When an O atom (neighbours Zn at 1.95 Å (which has 4 O), Zn at 2.01 Å (4 O), Zn at 2.01 Å (3 O), In at 2.08 Å (5 O); 2.77 Å from the defect) at an O vacancy (charge 0; the missing O was bonded to 1 In and 3 Zn; nearest metals Zn at 1.6 Å, Zn at 1.8 Å, In at 1.9 Å, Zn at 3.1 Å and Zn at 3.2 Å) in a-InZnO (In:Zn = 1:3) is calculated with r2SCAN ΔSCF (remark: not checked against measurements; a learned potential made the glass; it may ionize in a larger cell), the core-level O 1s binding-energy shift (relative to its element's mean in the defect-free film) is 0.04 eV.
When an O atom (neighbours Ga at 1.80 Å (which has 4 O), Ga at 1.84 Å (4 O), Zn at 2.07 Å (4 O)) in amorphous oxide with a metal composition of In:Ga:Zn = 1:1:2 (defect-free, quenched sample 2) is calculated with LAK ΔSCF on r2SCAN geometries (remark: not checked against measurements; a learned potential made the glass), the core-level O 1s binding-energy shift (relative to its element's mean in the defect-free film) is 0.48 eV.
When an O atom (neighbours Ga at 1.85 Å (which has 4 O), Zn at 2.00 Å (4 O), In at 2.11 Å (5 O)) in low-density amorphous InGaZnO4 (4.75 g/cm³) (defect-free, quenched sample 1) is calculated with HSE06 ΔSCF on r2SCAN geometries (remark: not checked against measurements; a learned potential made the glass), the core-level O 1s binding-energy shift (relative to its element's mean in the defect-free film) is -0.12 eV.
When Ta_Al in alpha-aluminium oxide (R-3c) (charge +2, atom: O with 3 Al at 1.89 to 2.08 Å and 1 Ta at 1.91 Å, 1.9 Å from the defect) is calculated with HSE06 ΔSCF on r2SCAN geometries (remark: such values missed their lab check), the core-level O 1s binding-energy shift (relative to the perfect crystal) is 1.58 eV.